Computed values

Na2TlInS4 (P2/m) by DFT-r2SCAN => unit-cell edge length a 6.713 angstrom, cell parameter along the b axis 3.869 angstrom, c-axis length 7.023 angstrom
Co3Cu5 (R-3m), Cu-site Pd (next to 6 Co and 6 Cu), 20% Pd doping by DFT-PBEsol => unit-cell edge length a 2.536 angstrom, c-axis length 49.68 angstrom, average of the 12 shortest interatomic distances from the doping site 2.575 angstrom, change in cell volume per atom 5.034 %